First-principles data

* Cu2CdGeS3Se (Cm): hybrid DFT (HSE06) lattice constant a 7.913 Å, lattice constant b 7.884 Å, lattice constant c 6.629 Å, density 4.844 g/cm³, mean distance to the nearest neighbour 2.316 Å, β of the conventional cell 126.1 °
* SiSb2Te4 (R3m), R3m ordered phase, 30% dissimilar pairs: PBEsol0 (remark: doubtful: it includes the strain energy of another functional's geometry) energy relative to the R-3m order with 40% unlike pairs 1.366 meV/atom